DFT results

Nb$_2$SrSi$_4$O$_{14}$ (Pc) by r2SCAN → net spin moment 0.00 Bohr magnetons per atom
Cu3Co3S8 (R-3m) by r2SCAN → shear modulus 43 GPa, Young's modulus (Y) 116 GPa
Zr3Sn5O16 (Cmmm) by r2SCAN → shear modulus 98 GPa, Young's modulus (Y) 254 GPa
RhRe$_2$B (Cmcm), (130)-oriented surface by r2SCAN → work function φ 5.10 eV
TiCo$_3$Ni$_3$Li$_2$O$_9$ (P31m) by r2SCAN → mass per unit volume 5.74 g/cm^3, cohesive energy (E$_{coh}$) 5.11 eV/atom
V$_2$TiAl$_2$O$_{10}$ (P$\bar{1}$) by r2SCAN+U → bulk modulus B$_0$ 100 GPa
CaSb$_2$O$_4$ (P4$_2$/mbc), (210)-oriented surface by r2SCAN → surface energy γ 0.48 J m-2
SnIn$_2$MgO$_6$ (Ibca), temperature: 300, bands: hse06, carriers: electrons, doping: 19 by r2SCAN's bands fitted to HSE06's (with spin-orbit coupling) → HSE06+SOC band gap of the bands used 3.16 eV